Calculated properties

formula  space group  case  functional  remark  result
InCdPSe  R3m, rhombohedral  Cr_In center, in the growth that favours it most  r2SCAN+rVV10 with HSE06 band edges  further charges may be stable  formation energy with Fermi level at valence band top (charge +1) 1.26 eV; formation energy with Fermi level at valence band top (charge 0) 1.68 eV; formation energy with Fermi level at valence band top (charge -1) 2.94 eV; formation energy with Fermi level at valence band top (charge -2) 4.93 eV
Ba8ZrTi7O24  I4mm  neutral O vacancy, site 8d at 0.25 0 0.12, O-rich  r2SCAN meta-GGA  -  unrelaxed formation energy 6.36 eV
intermetallic SrIn4  I4/mmm, tetragonal  dilute Sn impurity  r2SCAN meta-GGA  it replaces In; with a chemical potential of -0.09 eV for the replaced atom  heat of solution from its element 0.26 eV
α-GaN  -  nearest-neighbor B_Ga–V_N pair  HSE06 hybrid DFT  -  binding energy (positive if they attract) (B_Ga(0) + v_N(+3) → B_Ga–v_N(+3)) 1.58 eV; binding energy (positive if they attract) (B_Ga(0) + v_N(+1) → B_Ga–v_N(+1)) 0.95 eV